Simulation summary

diamond (Fd-3m structure) in which nitrogen substitutes for 3.12% of the carbon atoms (5.5×10²¹ impurities per cubic centimeter), neutral impurities periodically arranged on sites of 3m symmetry, undoped crystal's r2SCAN cell dimensions, no spin-orbit interaction | HSE06 on r²SCAN geometries (remark: not checked against measurements; the valence band edge is ill-defined) | calculated mean energy of the majority-spin N p level in the gap relative to the VBM 2.39 eV | calculated bottom of the majority-spin N p level in the gap above the valence band edge 2.22 eV | calculated top of the majority-spin N p impurity band in the band gap, measured from the valence band maximum 2.60 eV | occupancy of the majority-spin N p level in the band gap 100 % | fraction on the nitrogen atom of the majority-spin N p level in the gap 27 %